Within DFT-PBE, marcasite-type RuSb2 (remark: without LO-TO splitting) is found to have a top zone-centre optical mode of 234 cm-1.

cubic Li3SrAlTe4 in P-43m, cubic was studied in SevenNet-0+D3(BJ) (machine-learned potential), where its V/N equals 30 Å^3/atom.

Within HSE06@PBE, cubic K2PdF6 in Fm-3m, cubic is found to have a calculated smallest direct gap of 4.415 eV.

Within SevenNet-l3i5 (machine-learned potential), tetragonal TiWN2 in P4/mmm, tetragonal is found to have a V/N of 10 Å^3/atom.

tetragonal KSrBr3 in P4/mbm, tetragonal was studied in PET-OMAD-S (machine-learned potential), where its compression modulus equals 19 GPa.

Within DFT-PBE, orthorhombic TaWMo2S8 in Pmm2, orthorhombic (+2.4% uniaxial deformation along [100]) is found to have a density of states within about 0.4 eV of the Fermi energy of 0.215 states/eV per atom.

trigonal NbWC in P3m1, trigonal was studied in DFT-PBE, where its formation energy per atom equals -0.4 eV atom⁻¹.

orthorhombic Pb2TiSnO6 in Amm2, orthorhombic was studied in DFT-r2SCAN, where its calculated smallest direct gap equals 2.708 eV.

monoclinic Hf2Ti3NbN6 in C2/m, monoclinic was studied in PET-MAD-S 1.6 (machine-learned potential) (remark: without LO-TO splitting), where its top zone-centre optical mode equals 600 cm-1.

Within DFT-PBE, Sc2InGaSe6 in P-3m1 is found to have a calculated density of 4.667 g cm⁻³, a mean nearest-neighbour distance of 2.669 Å, a cell parameter a of 4.341 Å, a cell length c of 16.32 Å and an avg. 1NN shell distance (Se site) of 2.731 Å.

A 2D sheet of ScGe2SbS5 was studied in DFT-HSE06, where its calculated smallest direct gap equals 1.182 eV.

rock-salt KI was studied in DFT-r2SCAN, where its Hill shear modulus equals 6.62 GPa, its E_VRH equals 16.89 GPa, its C11 equals 30.66 GPa, its C12 equals 3.47 GPa and its C44 equals 3.90 GPa. In the lab, it shows a shear modulus of 5.9 GPa (298 K, Hill average of single-crystal elastic constants, ultrasonic), a Young's modulus of 15.34 GPa (NaCl structure, polycrystal, 298 K, Voigt-Reuss-Hill average of single-crystal constants, from single-crystal elastic constants), a C11 of 27.6 GPa (295 K), a C12 of 4.3 GPa (rocksalt) and a C44 of 3.7 GPa (rocksalt).

Within vdW-DF-cx, monoclinic FeNiI4 in C2/m, monoclinic (remark: doubtful: it includes the strain energy of another functional's geometry) is found to have a formation energy per atom of -0.5 eV atom⁻¹.

ZnSiF6 in P4/mmm was studied in HSE06@PBE, where its calculated smallest direct gap equals 5.411 eV.

Within SevenNet-l3i5 (machine-learned potential), L10 NiPt (remark: without LO-TO splitting) is found to have a top zone-centre optical mode of 251 cm-1.

hexagonal Sr6GaN5 in P6_3/mcm, hexagonal (ε_biax = +3% in the (0001) plane) was studied in DFT-PBEsol, where its directional harmonic mean hole mass ⟨1/mh*⟩⁻¹ equals 2.452 m_0, its strain energy equals 17.28 meV per atom and its mean in-plane stress σ∥ (positive = tensile) equals 4.410 GPa.

Within DFT-PBE, trigonal Pd3AgCuIn in P3m1, trigonal is found to have a formation energy per atom of -0.3 eV atom⁻¹.

tetragonal Ba2TaIrO6 in P4/mmm, tetragonal was studied in DFT-PBEsol, where its V/N equals 13 Å^3/atom.

Within PBE+D3(BJ), tetragonal Sr2CuO2I2 in I4/mmm, tetragonal (-1.6% uniaxial deformation along [110]) is found to have an average transverse strain of 0.503 %.

B2 NiAl was studied in revPBE, where its density of states within about 0.2 eV of the Fermi energy equals 0.430 states/eV per atom and its mean magnitude of the group velocity on the Fermi surface equals 7.153 10⁵ m/s.

orthorhombic CrSO4 in Pnma, orthorhombic was studied in DFT-r2SCAN, where its maximum local spin moment equals 3.760 Bohr magnetons.

Within PET-OMat-S (machine-learned potential), tetragonal PbVO3 (ε_biax = +1.6% in the (110) plane) is found to have a strain energy of 3.074 meV per atom and a mean in-plane stress σ∥ (positive = tensile) of 2.020 GPa.

Na3NbO8 in I-42m was studied in DFT-r2SCAN, where its formation energy per atom equals -1.5 eV atom⁻¹.

hexagonal Mg2SbTe2 in P6_3/mmc, hexagonal was studied in PBE+D3(BJ), where its cell parameter a equals 4.402 Å, its cell length c equals 16.20 Å, its calculated density equals 5.198 g cm⁻³ and its mean nearest-neighbour distance equals 2.864 Å.